interstitial F in amorphous Ga-Zn oxide (Ga:Zn = 2:1), charge -1, as a fluoride ion, with F bonded to Zn at 2.05 Å, Zn at 2.09 Å, Zn at 2.29 Å, Zn at 2.33 Å by r²SCAN (remark: a learned potential made the glass) => highest local vibrational mode frequency of the defect (harmonic, frozen host) 366 cm⁻¹, Bader partial charge on that fluorine -0.81 e
Ge(100)-(2×1), with one SH and one H on each dimer, and every SH on the same side of the row, band of the Ge-S stretch of SH bonded to Ge (2 modes per cell) at the reacting site after the step S-H* + Hf(NMe2)4 → S-Hf(NMe2)3* + HNMe2, 1.3 nm² cell by rev-vdW-DF2 (remark: not checked against measurements; the product may have lower forms) => out-of-plane IR intensity per cell 3.3 km/mol
Ru(0001) surface step HCOOH(a) → COOH(a) + H(a) (1.9 MeCp/nm² preadsorbed), simulation cell of 1.59 nm² in the surface plane by RPBE//rev-vdW-DF2 => activation energy from the adsorbed reactant 0.53 eV, transition-state energy relative to the separately adsorbed products 1.17 eV
H2O adsorbed on Rh(211) precovered with 1.7 (MeCp) per nm², 1.78 nm² cell by RPBE//rev-vdW-DF2 (remark: the same calculation in rev-vdW-DF2 missed its lab check on clean surfaces; the layer rearranges into a lower form than its reference) => binding energy to the surface (negative if bound) -0.06 eV
Si vacancy close to the interface between pseudomorphic Si and the underlying Si0.75Ge0.25(001), 7.6 angstroms inside the Si0.75Ge0.25 from interface 1, at a site with 1 Ge and 3 Si bonds by HSE06 (remark: one site in one model; one charge is only metastable; this method missed its lab check) => trap energy ET − Ev in Si0.75Ge0.25 band-edge reference, vertical transition +2 → +1 0.02 eV, energy gained by relaxing the defect in charge state +1 from the geometry of charge state +2 0.14 eV, trap energy ET − Ev in Si0.75Ge0.25 band-edge reference, vertical transition +1 → +2 -0.23 eV, energy gained by relaxing the defect in charge state +2 from the geometry of charge state +1 0.11 eV, offset ΔQ of the potential energy minima in the configuration coordinate diagram, +2/+1 4.5 amu^½ Å
polar orthorhombic HfO2 (Pca2_1, no. 29), (H_i–Si_Hf) defect complex, charge 0, spin 1/2, about C1 symmetry, nucleus: O with 1 Si at 1.64 Å and 2 Hf at 2.19 to 2.21 Å, 1.64 Å from the atom with the most spin by HSE06 (remark: this charge is never the stable one; the electron may be partly the host's own; the sign means little, as η is near 1) => ¹⁷O nuclear quadrupole coupling e²Qq/h -3.00 MHz, nuclear quadrupole coupling asymmetry η 1
the reaction HCHO* → HCO* + H* on Mo(110) precovered with 1.7 PhEt per nm², 1.75 nm² cell, PhEt: ethylbenzene by harmonic transition-state theory on r2SCAN+rVV10//rev-vdW-DF2 (remark: the same calculation in rev-vdW-DF2 missed its lab check on clean surfaces' barriers; the search may have missed a lower arrangement of the layer; any barrier to entering the layer is left out) => log10 of the reactive sticking probability at 300 °C, assuming no blocking by the layer 0.0
aluminum nitride AlN, Au_i, q = +1, defect density 1×10²⁰ cm⁻³, without phonon-carrier scattering by PBEsol (partly with r2SCAN force constants) + T-matrix and Boltzmann transport (remark: the same calculation in r2SCAN missed its lab check on dopants that give free carriers; the defect's scattering is probably a little low; rough, as an atom is too loosely held to be harmonic) => phonon thermal conductivity normal to the c-axis at 300 K 71.6 W/m·K, κL ∥ c at 300 K 82.1 W/m·K
interstitial O in non-crystalline Ga-Zn oxide of metal ratio Ga:Zn = 1:2, at a site where it rests at charge 0 as a peroxide ion, with O bonded to Zn at 1.96 Å, Ga at 1.98 Å, and O bonded to Ga at 1.89 Å, Zn at 2.08 Å, Fermi level at the conduction band minimum, against ½O2 by r²SCAN (remark: a learned potential made the glass; not checked against measurements, and a related check on crystals missed; one site in one model) => formation energy in charge state -2 -1.85 eV
the reaction SiHOCH3* → SiOCH3* + H* on Si-terminated ZrSi2(021) (axes c < a < b) by optB88-vdW//rev-vdW-DF2 (remark: the same calculation in rev-vdW-DF2 missed its lab check; the barrier may be too low, as DFT didn't follow the whole path) => activation energy from the adsorbed reactant 0.34 eV
β-Si3N4 (P63/m), Mg on Si's site next to Ti on Si's site, charge -1, spin 1/2, about C1 symmetry, nucleus: Si with 4 N at 1.73 to 1.74 Å, 3.33 Å from the atom with the most spin by HSE06 (remark: the isotropic part lacks core polarization) => Si-29 contact hyperfine constant 3.42 MHz, ²⁹Si anisotropic hyperfine parameter b (with A∥ = a + 2b) -0.58 MHz
Al/Rh-terminated RhAl(110) with one outermost Al atom replaced by Ir by r2SCAN+rVV10 on rescaled rev-vdW-DF2 geometries (remark: the same calculation in rev-vdW-DF2 missed its lab check on pure metals) => formation energy of substitutional Ir on the Al site (referenced to the elemental solids) 3.17 eV, E_segr from a like site at 4.3 Å depth to this site (negative if exothermic) -0.80 eV
amorphous In-Zn oxide (In:Zn = 2:1), Zn atom (bonded to 4 O; 3.10 Å from the defect) at two interstitial H from a split H2 (charge 0; as one H on metal and a hydroxyl; the metals nearest to either H are Zn at 1.6 Å, Zn at 1.7 Å, In at 2.6 Å, Zn at 2.6 Å and In at 2.6 Å) by r²SCAN (remark: not checked against measurements; a learned potential made the glass; with the core hole its sign may differ) => ΔEB(Zn 1s, initial state) with respect to the pristine-film Zn average -0.46 eV, initial-state ΔBE(Zn 1s) vs. the same atom without the defect 0.01 eV
Ta(OH)3F2 + H2O → Ta(OH)4F + HF (gas-phase protonolysis) by collision-limit rate theory on ωB97M-V//ωB97X-D3(BJ) (remark: this method missed its lab check on rates; no saddle was found, and the real rate may be far lower) => upper limit to log₁₀ k at 100 °C (high-pressure limit, k in cm³ molecule⁻¹ s⁻¹) -15.4, upper limit to log₁₀ k at 200 °C (high-pressure limit, k in cm³ molecule⁻¹ s⁻¹) -14.2, upper limit to log₁₀ k at 300 °C (high-pressure limit, k in cm³ molecule⁻¹ s⁻¹) -13.4, upper limit to log₁₀ k at 400 °C (high-pressure limit, k in cm³ molecule⁻¹ s⁻¹) -12.9
tetragonal (P42/nmc) Hf0.25Zr0.75O2 with Ti on 6.25% of the cation sites, stress-free, one quasi-random Zr23Hf7Ti2O64 cell by HSE06 (remark: not checked against measurements; the cell is held, and may deform if free) => average ion-clamped dielectric constant ε∞ 4.70
Al on Ga's site near the interface of amorphous SiO2 on β-Ga2O3(-201), 2.5 Å into the β-Ga2O3 from interface 1 by TASK (remark: one site in one model; one charge is only metastable; the same calculation in HSE06 missed its lab check) => (+1/0) CTL referenced to the VBM of β-Ga2O3 -0.13 eV
amorphous InGaZnO_x (In/Ga/Zn molar ratio 4/2/3), In atom (with a share of the trapped electrons; neighbours O at 2.13, 2.20, 2.20 and 2.52 Å; nearest metal In at 2.96 Å; 4.1 Å from the defect) at an O vacancy holding one H (charge -1; as H on metal; the missing O was bonded to 1 In, 1 Ga and 1 Zn; nearest metals Ga at 1.8 Å, Zn at 2.5 Å, In at 2.6 Å, Zn at 3.0 Å and In at 3.5 Å) by HSE06 on r2SCAN geometries (remark: such values missed their lab check, which had only other elements; a learned potential made the glass; it may ionize in a larger cell; metals trap two of the electrons, and in HSE06 such forms are almost never as stable as charge +1) => ¹¹⁵In quadrupolar coupling constant C_Q -226 MHz, asymmetry parameter of the nuclear quadrupole interaction 0.52
gaseous BMe2(dmae), name: (2-dimethylaminoethoxy)dimethylborane by binary-encounter-Bethe (BEB) theory on Hartree-Fock orbitals with an ωB97M-V threshold (remark: not checked against measurements) => Maxwellian electron-impact ionization rate coefficient at Te = 2 eV 4.1e-16 m³/s, Maxwellian electron-impact ionization rate coefficient at Te = 3 eV 3.3e-15 m³/s, Maxwellian electron-impact ionization rate coefficient at Te = 5 eV 2.3e-14 m³/s, Maxwellian electron-impact ionization rate coefficient at Te = 10 eV 1.3e-13 m³/s
polar orthorhombic (Pca21) HfO2 with Ti on 12.5% of the cation sites, (001) film at 0% biaxial strain, one quasi-random Hf28Ti4O64 cell, lowest unconstrained path found for polarization reversal in 32 formula units by LDA (remark: not checked against measurements; the path passes a structure below both polar states) => polarisation switching barrier 29.6 meV per formula unit
substitutionally Al-doped w-CdSe (P6₃mc), Al_Cd at 1.39% site fraction of the Cd sublattice, 2.4×10²⁰ cm⁻³, periodically repeated neutral impurity, at the pure host's r2SCAN+rVV10 lattice constants, SOC not included by TASK on r2SCAN geometries (remark: not checked against measurements) => shift caused by doping in the lowest of the levels split from the top of the valence band -0.271 eV, Bloch spectral weight of the lowest level of the split VBM 9 %, doping shift ΔEv of the second-lowest-energy component of the split VB edge 0.000 eV, spectral weight of the second-lowest VBM-derived level 88 %
one adsorbed zirconium atom at a step with a triangular microfacet (B type) on the (111) surface of aluminum by transition-state theory on PBEsol with r2SCAN+rVV10's prefactor (remark: the same calculation in r2SCAN+rVV10 missed its lab check on barriers; the search for paths was incomplete; a lower site may have been missed; the adatom is metastable, as it's lower once it enters or rearranges the surface; a saddle lies slightly off the traced path; the prefactor is assumed, and may be tenfold off) => k_edge per path for hopping along the step foot (T = 25 °C) 9e+09 s⁻¹, k_edge per path for hopping along the step foot (T = 100 °C) 2.7e+10 s⁻¹, k_edge per path for hopping along the step foot (T = 250 °C) 9.2e+10 s⁻¹
gallium nitride GaN, (Mg_Ga–Be_Ga) defect complex, charge -1, spin 1/2, about C1 symmetry, nucleus: Ga with 4 N at 1.94 to 1.96 Å, 1.96 Å from the atom with the most spin by DD-PBE0 on HSE06 geometries (remark: the isotropic part lacks core polarization) => A_iso(⁶⁹Ga) -95.9 MHz, ⁶⁹Ga anisotropic hyperfine parameter b (A∥ = a + 2b) -1.23 MHz
Cl adatom on C6H6-precovered (1.8 per nm²), Si-terminated tetragonal MoSi2(112), simulation cell of 1.65 nm² in the surface plane by RPBE//rev-vdW-DF2 (remark: the same calculation in rev-vdW-DF2 missed its lab check on clean surfaces; an adsorbed state may be short-lived) => binding energy to the surface (negative if bound) -3.28 eV
a-In-Ga-O (cation ratio In:Ga = 1:2), O atom (bonded to 3 Ga; 2.74 Å from the defect) at an O vacancy holding one H (charge -1; as H on metal; the missing O was bonded to 3 Ga; nearest metals Ga at 1.6 Å, Ga at 2.1 Å, Ga at 2.9 Å, In at 3.1 Å and In at 3.4 Å) by HSE06 on r2SCAN geometries (remark: such values missed their lab check; a learned potential made the glass; metals trap two of the electrons, and in HSE06 such forms are almost never as stable as charge +1; includes a lasting rearrangement of the glass) => ¹⁷O C_Q 6.90 MHz
dissociation of adsorbed Al(CH3)2BrCl into Al(CH3)2Br* and Cl* on Al-terminated ZrAl3(110) (D0₂₃ structure) by optB88-vdW//rev-vdW-DF2 (remark: the same calculation in rev-vdW-DF2 missed its lab check) => activation energy from the adsorbed reactant 0.49 eV
hydroxylated bixbyite Y2O3(111) surface with a bridging OH density of 3.1 nm⁻², reaction O-H* + SiH3(NiPr2) → O-SiH3* + HNiPr2 (first ligand exchange), 1.94 nm² slab cell by ωB97M-V//r2SCAN+rVV10 (remark: not checked against measurements) => E_ads before reaction (negative = bound) -1.36 eV, energy of the separated products relative to the separated reactants -0.07 eV, energy of the separated products relative to the separated reactants, at the best site found -0.97 eV, pre-desorption reaction energy, from separated reactants to adsorbed products -0.94 eV, desorption energy of the gas-phase product 0.86 eV
silanol-terminated SiO2 (α-cristobalite, (101) face) with 4.9 single ≡Si–OH sites per nm², Sn atom (in C6H18SbSi2Sn; bonded to Sb, and to O of the surface) of the adsorbed product of the step O-SnCl* + Sb(SiMe3)3 → O-Sn(Sb(SiMe3)2)* + SiMe3Cl (earlier: SnCl2 binds at O-H and loses Cl as HCl), surface coverage 0.61 nm⁻² by r2SCAN ΔSCF on r2SCAN+rVV10 geometries (remark: its lab check passed, but had no case like this; its calibration, in a metal, may not carry over; the product may have lower forms; less sure, as electrons probably drifted into a level that the hole pulls down) => BE(Sn 3d5/2) relative to E_vac of the surface prior to adsorption (single-line experimental calibration) 491.68 eV
α-Al2O3(0001), hydroxylated, 15.3 bridging OH groups/nm², reaction O-H* + (O)2AlEt* → (O)3Al* + C2H6 (later ligand exchange; following O-H* + AlEt3 → O-AlEt2* + C2H6 and then O-H* + O-AlEt2* → (O)2AlEt* + C2H6; the grafted Al is bonded to two O and one OH of the surface), 1.37 nm² slab cell by HSE06-D3(BJ)//r2SCAN+rVV10 (remark: r2SCAN+rVV10 missed its lab check on barriers) => ΔE‡ 1.09 eV, Eb,rev referenced to the adsorbed products 1.45 eV
hafnon (HfSiO4), Ti_Hf, charge +1, spin 1/2, about C1 symmetry, nucleus: Ti with 7 O at 1.93 to 2.23 Å, part of the defect, 2.82 Å from the atom with the most spin by DD-PBE0 on HSE06 geometries (remark: not checked against measurements) => e²qQ/h of ⁴⁷Ti 31.0 MHz
substitutional Pd at a top-layer Si site of the Si-terminated PtSi(011) surface, unit cell with b < a < c by rev-vdW-DF2 => h_Pd above the clean-surface top atomic plane 0.16 Å, off-site displacement of Pd 0.22 Å, Pd–Si NN distance 2.40 Å, Pd–Pt NN distance 2.72 Å, partial charge on Pd from Bader analysis -0.17 e, largest atomic displacement in the host lattice 0.39 Å
amorphous In-Zn oxide (In:Zn = 1:3), Zn atom (bonded to 4 O; 3.81 Å from the defect) at an O vacancy holding one H (charge +1; as H on metal; the missing O was bonded to 1 In and 3 Zn; nearest metals In at 1.8 Å, Zn at 2.1 Å, Zn at 2.2 Å, Zn at 2.2 Å and In at 3.3 Å) by LAK on r2SCAN geometries (remark: such values missed their lab check; a learned potential made the glass) => ⁶⁷Zn quadrupole coupling C_Q (eQV_zz/h) -15.8 MHz
amorphous InGaZnO_x (In/Ga/Zn molar ratio 1/3/6), Ga atom (neighbours O at 1.86, 1.88 and 1.91 Å; nearest metal Ga at 2.68 Å; 4.28 Å from the defect) with the most spin in its sphere at an O vacancy holding one H (charge 0; as H on metal; the missing O was bonded to 1 Ga and 3 Zn; nearest metals Zn at 1.5 Å, Ga at 2.0 Å, Zn at 2.5 Å, Ga at 3.1 Å and Zn at 3.1 Å) by r²SCAN (remark: not checked against measurements; a learned potential made the glass; this method's Ga and In couplings were 30 to 70% too small in two measured radicals; the isotropic part lacks core polarization; this form is never the stable one in HSE06) => isotropic average Tr(A)/3 of the ⁶⁹Ga hyperfine tensor 2194 MHz, smallest-magnitude principal value of the ⁶⁹Ga hyperfine tensor 2125 MHz, ⁶⁹Ga hyperfine tensor eigenvalue of second-largest magnitude 2126 MHz, largest-magnitude principal component of the gallium-69 hyperfine interaction 2331 MHz